Simulation summary

At the PBEsol level, neutral interstitial C in Pd7Au6Sn3 (P4/mmm) (32-atom cell) shows a density of states within about 0.4 eV of the Fermi level of 0.360 states/eV per atom.
At the r2SCAN level, the (110) surface of SrPtIn4 (Cmcm) (13.2 Å film) shows a work function of 3.5 eV.
At the r2SCAN+rVV10 level, the neutral Ag self-interstitial in PdAg8 (I4/mmm) (27-atom cell) (remark: doubtful) shows a density of states within about 0.4 eV of the Fermi level of 0.209 states/eV per atom.
According to PBEsol, Y5ScGa2O2 (Amm2) has an energy of formation of -1.5 eV per atom.
At the AM05 level, the (11-20) surface of ordered Mg0.5Hg0.25Zn0.25Te (P3m1) (4.5 Å film) (remark: doubtful: it includes the strain energy of another functional's geometry) shows a surface energy of 0.2 J/m².
According to OFR2, a Ni dopant on a Pt site (4-fold site) in Ca2Pt3AlSi4 (C222) (1 in 9) (remark: doubtful: it includes the strain energy of another functional's geometry) has a substitution energy of 1.1 eV.
According to PBEsol, a Ta dopant on a Sc site (next to 4 Ag, 3 Ga and 1 Zn) in Sc4Ag2ZnGa (R-3m) (1 in 16) has a density of states within about 0.4 eV of the Fermi level of 0.917 states/eV per atom.
At the PBEsol level, Fe3Co2Ni3 (P4mm) shows a lattice constant a of 2.438 Å, a lattice constant c of 14.37 Å, a density of 8.966 g/cm³, a mean distance to the nearest neighbour of 2.436 Å and a shortest distance between two atoms of 2.430 Å.
At the HSE06 level, the (110) surface of MnFe4PtNi4 (P4mm) (7.2 Å film) shows a work function of 4.4 eV.
According to r2SCAN+SOC, the (10-10) surface of Hf3Cu4Si2 (P-62m) (21.6 Å film) has a work function of 3.5 eV.
At the r2SCAN level, neutral interstitial Cu in Sr2CdO3 (Immm) (30-atom cell) shows a largest shift of a host atom of 0.700 Å.
According to PET-OMAD-S (machine-learned potential), Cs2CaCd2S4 (C2/m) has an energy of formation of -1.2 eV per atom.
According to SOGGA, the (010) surface of MnFe2Co3 (Cmmm) (6.0 Å film) has a work function of 4.9 eV.
According to PBEsol, a (111) film of K2TcCl6 (about 11 Å thick, with Ag for the outermost K) has a mean distance to the nearest neighbour of 2.449 Å, a height between the outermost atoms of 8.333 Å and a distance from a replaced site to the nearest atom of the rest of the film of 2.556 Å.
At the r2SCAN level, ordered Zr0.5Ti0.5Se0.5Te1.5 (Pm) shows a density of states within about 0.4 eV of the Fermi level of 0.363 states/eV per atom.
At the EAM (force field) level, the (100) surface of TiCu4 (I4/m) (5.8 Å film) shows a surface energy of 1.8 J/m².
At the r2SCAN level, Ba2InTe4 (P21/m) shows a lattice constant a of 8.384 Å, a lattice constant b of 6.812 Å and a lattice constant c of 9.970 Å.
At the LDA level, a Mg dopant on a Bi site (next to 6 Te) in Bi2Sb4Se3Te6 (P3m1) (1 in 6) (remark: doubtful: it includes the strain energy of another functional's geometry) shows a substitution energy of -0.8 eV.
At the optB88-vdW level, the (100) surface of HfTi2Al2 (P4/mbm) (3.7 Å film) (remark: doubtful: it includes the strain energy of another functional's geometry) shows a surface energy of 2.0 J/m².
According to r2SCAN, an Al dopant on an Ir site in Ba2IrO4 (I4/mmm) (1 in 5) has a substitution energy of -6.3 eV.
According to rVV10, Ni substituting for Au in AuI (Fddd) (1 in 16) has a net spin moment of the cell of 1 μB and a largest spin moment on one atom of 0.753 μB.
At the r2SCAN level, K6InTe4Cl (P6_3mc) shows an energy of formation of -1.3 eV per atom.
At the r2SCAN level, the (110) surface of Ti2TaSn (P4/mmm) (4.8 Å film) shows a surface energy of 1.7 J/m².
At the PBEsol level, the (100) surface of Ag4ZnIn2 (C2/m) (5.8 Å film) (remark: doubtful) shows a density of states within about 0.2 eV of the Fermi level of 0.423 states/eV per atom.
At the HSEsol level, a Ni dopant on an As site in Ag3AsO4 (P-43n) (1 in 4) shows a net spin moment of the cell of 5 μB and a largest spin moment on one atom of 1.991 μB.
At the PBEsol level, a Ca dopant on an Y site in YScCu2O2Se2 (P4mm) (1 in 4) shows a substitution energy of 1.4 eV.
At the PBEsol level, a neutral Pt antisite on the Zn site in Pt3Pd3Zn (P6_3/m) (28-atom cell, from the pure elements) shows a defect formation energy of 1.2 eV.
At the r2SCAN0 level, Sc4SiGe3O14 (R-3m) (remark: doubtful: it includes the strain energy of another functional's geometry) shows an energy of mixing from Sc2Si2O7 and Sc2Ge2O7 in the Fd-3m structure of 1.264 meV/atom.
At the BEEF-vdW level, the neutral N self-interstitial in Zr4AsN2S (P-6m2) (32-atom cell, from the pure elements) (remark: doubtful: it includes the strain energy of another functional's geometry) shows a defect formation energy of 2.7 eV.
At the HSE06 level, the (11-20) surface of Ag5Cu (P-3m1) (8.5 Å film) shows a computed band gap of 0.0 eV.
According to PET-OMat-S (machine-learned potential), the (0001) surface of Co2AlGe2 (P-3m1) (9.4 Å film) has a surface energy of 1.0 J/m².
At the r2SCAN level, a neutral Mn monovacancy (site 2 of 2) in Mn3Si2Te6 (P-31c) (44-atom cell, from the pure elements) (remark: not the ground state) shows a defect formation energy of 1.6 eV.